Calculated properties

r2SCAN+rVV10 predicts that an In adatom on bare InAs(110) has a nearest-neighbour distance to As at the saddle point for the most facile hop of 2.93 Å, an adatom height at the transition state of the easiest hop, relative to the clean surface's outermost atom of 1.41 Å, a Bader charge in the transition state (TS) of the easiest hop of 0.38 e and an absolute Hirshfeld spin moment of the adatom at the saddle point of the easiest hop of 0.38 Bohr magnetons.